Computed values

HSE06 gives Pb4Cu4TeSSe4 (No. 2) (+2.4% (100) biaxial strain) a calculated band gap Eg of 0.59 eV.
PBEsol predicts that Ti2MoWPt2Al10 (Fmm2) (at 5 GPa) has a calculated band gap Eg of 0.00 eV.
evGW0@r2SCAN gives Cs2La2TeSe3 (No. 156) a calculated band gap Eg of 2.89 eV.
GLLB-SC predicts that Pb2SnZnS4 (No. 6) has a calculated band gap Eg of 2.48 eV.